Calculated properties

LDA run on Cs2AgCoI5Cl (Cm) (remark: doubtful: it includes the strain energy of another functional's geometry) finished: E_mix (ref. Cs2AgCoCl6 and Cs2AgCoI6, both P-3m1) = 4.978 meV/atom